Simulation summary

We ran r2SCAN molecular dynamics on the recoil ejection of O from the surface of rearranged form of bare monoclinic HfO2(001) (kick 25° from the outward normal at a random open azimuth to the O atom, which has 2 O-Hf bonds to the surface and is outermost, 1.06 nm² cell at 0 K) (remark: not checked against measurements) and found that its threshold recoil energy Eth is 10.5 eV and its ratio of the recoil energy threshold to the removal energy with atoms held fixed is 1.09.